Simulation summary

am-InGaZnO4, O atom (bonded to 1 Ga and 2 Zn; 3.16 Å from the defect) at interstitial H (charge -1; as H on metal; nearest metals Zn at 1.6 Å, Zn at 1.7 Å, Zn at 3.0 Å, Ga at 3.1 Å and Zn at 3.2 Å) by r2SCAN (remark: such values missed their lab check; a learned potential made the glass; usually not the lowest form at this charge) → ¹⁷O C_Q 3.79 MHz, asymmetry ηQ of the quadrupole coupling tensor 0.60